Task: estimate the r²SCAN-D4/SMD//B3LYP-D4 result for H2PO4⁻-mediated Si–N bond breaking in the Si(NHSiH3)(NH2)2-NHSiH3 cluster model of silicon nitride in water (extra explicit waters: 3, etchant: 1 M, mechanism: associative) (remark: this method missed its lab check).
Answer: Gibbs energy of the third transition state relative to the separated reactants (Si-N breaks, 25 °C) 1.4 kJ/mol and Gibbs energy of the product complex relative to the separated reactants (25 °C) -32.1 kJ/mol

Task: estimate the PBE0-D3(BJ)/SMD//B3LYP-D4 result for Si–Si bond cleavage in the silicon cluster model SiF3-SiF3 by OH⁻ in aqueous solution (extra explicit waters: 3, etchant: 1 M, mechanism: associative) (remark: this method missed its lab check; the vibrations don't confirm a saddle).
Answer: Gibbs energy of the third transition state relative to the separated reactants (Si-O forms, 25 °C) -60.7 kJ/mol

Task: estimate the ωB97M-V/SMD//B3LYP-D4 result for aqueous-phase scission of the Si-N linkage of the cluster Si(NH2)2(OH)-NHSiH3 (model for silicon nitride) by NH2OH, with O as the attacking atom (extra explicit waters: 3, etchant: 1 M, mechanism: associative) (remark: this method missed its lab check; in ωB97M-V/SMD it lies below a neighboring minimum, so is no barrier from that side).
Answer: Gibbs energy of the third transition state relative to the separated reactants (H transfer, 25 °C) 45.7 kJ/mol

Q: What does r²SCAN-D4/SMD//B3LYP-D4 give for the aqueous cleavage of the B-O bond of B(OH)F-OSi(OH)3 (a cluster model of borosilicate glass) by water (helped by H3PO4) (3 further explicit waters, etchant at 1 mol/L, associative path) (remark: this method missed its lab check)?
A: The Gibbs energy of the third transition state relative to the separated reactants (H transfer, 25 °C) is 18.6 kJ/mol and the Gibbs energy of the third intermediate relative to the separated reactants (adduct, 25 °C) is 13.0 kJ/mol.

Q: What does LC-ωPBE-D3(BJ)/SMD//B3LYP-D4 give for the aqueous cleavage of the Si-Ge bond of SiF3-Ge(GeH3)3 (a cluster model of SiGe) by HF2⁻ (3 further explicit waters, etchant at 1 mol/L, associative path) (remark: this method missed its lab check; the vibrations don't confirm a saddle)?
A: The Gibbs energy of the third transition state relative to the separated reactants (Si-Ge breaks, 25 °C) is 34.4 kJ/mol.

Task: estimate the ωB97M-V/SMD//B3LYP-D4 result for the aqueous cleavage of the Ta-N bond of TaO(OH)2-NHTaO(OH)2 (a cluster model of the oxidised surface of a nitride of Ta) by HO2⁻ (keeping its O-O bond) (3 further explicit waters, etchant at 1 mol/L, a path on which the metal first binds the new group) (remark: this method missed its lab check; in ωB97M-V/SMD it lies below a neighboring minimum, so is no barrier from that side; includes the metal's uptake of water; the metal may hold too few waters; forms with a further bridge, which can be much lower, were left out).
Answer: Gibbs energy of the third transition state relative to the separated reactants (H transfer, 25 °C) -193.6 kJ/mol